Formula  System  Functional  Remark  Result
amorphous mixed oxide of indium, gallium and zinc in the atomic proportions 1:1:4  O atom (neighbours Zn at 1.89 Å (which has 3 O), Zn at 1.95 Å (4 O), Zn at 1.99 Å (4 O), Zn at 2.19 Å (4 O); 2.89 Å from the defect) at an O vacancy with one H 2.2 Å away (charge 0; as H on metal; the missing O was bonded to 4 Zn; the metals nearest to the vacant site are Zn at 1.5 Å, Zn at 2.3 Å, Zn at 2.9 Å, Zn at 3.1 Å and Zn at 3.2 Å)  HSE06 on r2SCAN geometries  a learned potential made the glass; it may ionize in a larger cell; this form is never the stable one in HSE06  site-projected s spin magnetisation (PAW sphere) 0.006 electrons; atomic p spin population (PAW sphere) 0.036 electrons
amorphous Ga-Zn oxide (Ga:Zn = 5:1)  Ga atom (neighbours O at 1.86, 1.87, 1.89 and 1.94 Å; nearest metal Ga at 2.86 Å; 1.79 Å from the defect) at an O vacancy with one H 2.9 Å away (charge 0; as H on metal; the missing O was bonded to 3 Ga; the metals nearest to the vacant site are Ga at 1.7 Å, Ga at 1.8 Å, Ga at 2.2 Å, Ga at 3.4 Å and Ga at 3.4 Å)  DFT (r2SCAN)  a learned potential made the glass; this form is never the stable one in HSE06  site-projected s spin magnetisation (PAW sphere) 0.014 electrons; atomic p spin population (PAW sphere) 0.029 electrons; d-orbital spin population in the atom's PAW sphere 0.020 electrons
amorphous mixed oxide of indium, gallium and zinc in the atomic proportions 1:1:2  In atom (neighbours O at 2.07, 2.12, 2.12, 2.18 and 2.18 Å; nearest metal Zn at 2.91 Å; 4.66 Å from the defect) at an O vacancy with one H 3.4 Å away (charge 0; as H on metal; the missing O was bonded to 1 Ga and 3 Zn; the metals nearest to the vacant site are Zn at 1.8 Å, Ga at 1.8 Å, Zn at 2.9 Å, Zn at 3.4 Å and Zn at 3.4 Å)  HSE06 on r2SCAN geometries  a learned potential made the glass; this form is never the stable one in HSE06  site-projected s spin magnetisation (PAW sphere) 0.002 electrons; atomic p spin population (PAW sphere) 0.001 electrons; d-orbital spin population in the atom's PAW sphere 0.001 electrons
low-density amorphous InGaZnO₄ (5.24 g/cm³)  O atom (neighbours Zn at 2.06 Å (which has 4 O), In at 2.16 Å (5 O), In at 2.21 Å (3 O), In at 2.22 Å (5 O); 3.08 Å from the defect) at an O vacancy holding one H (charge 0; as H on metal; the missing O was bonded to 2 In and 1 Ga; nearest metals Ga at 1.9 Å, In at 2.3 Å, In at 2.4 Å, In at 2.9 Å and Ga at 3.2 Å)  LAK on r2SCAN geometries  a learned potential made the glass; this form is never the stable one in HSE06  site-projected s spin magnetisation (PAW sphere) 0.013 electrons; atomic p spin population (PAW sphere) 0.079 electrons